First-principles data

Calculations on the (110) surface of Heusler ScPd2Al [Fm-3m] (ending in ScPd2Al over ScPd2Al) with DFT (r2SCAN) yield a surface formation energy of 1.4 J/m^2.